Calculated properties

magnesium metastannate (MgSnO3) (P21/m)
functional: rVV10
formation energy: -2.1 eV atom⁻¹

Au8SF6 (R-3)
functional: DFT-HSE06
formation energy: -0.4 eV atom⁻¹

Cu2SiSe3 (Cmc21)
functional: BLYP
remark: doubtful: it includes the strain energy of another functional's geometry
formation energy: -0.3 eV atom⁻¹

intermetallic MgYIr2Ga2 (P-3m1)
functional: DFT-r2SCAN
formation energy: -0.7 eV atom⁻¹